DFT results

Task: estimate the DFT (PBEsol) result for Ba2SrTl2AsP3 (space group Cm, monoclinic).
Answer: ΔEf -0.69 eV/atom

Task: estimate the r²SCAN+D3(BJ) result for Rb2P3N3 (space group Fmmm, orthorhombic).
Answer: ΔEf 0.03 eV/atom

Task: estimate the DFT (r2SCAN) result for Al2B3N4Sb (space group Imm2, orthorhombic) (remark: doubtful).
Answer: ΔEf -0.46 eV/atom

Q: What does r²SCAN+D3(BJ) give for GeSbSe3 (space group R-3)?
A: The ΔEf is -0.28 eV/atom.

Task: estimate the DFT (PBEsol) result for GeS2 (space group Ibam).
Answer: ΔEf -0.32 eV/atom
Measurements on GeS2 (phase not stated) find a formation enthalpy of -125.4 kJ/mol, or -0.4332 eV/atom (298 K).

Q: What does DFT-LDA give for MgSc2ZrO6 (space group R3)?
A: The ΔEf is -3.71 eV/atom.

Q: What does DFT (PBEsol) give for K2NaLiS2 (space group P-4m2, tetragonal)?
A: The ΔEf is -1.15 eV/atom.

Q: What does r²SCAN+SOC give for W4C3 (space group Cmmm, orthorhombic)?
A: The ΔEf is 0.08 eV/atom.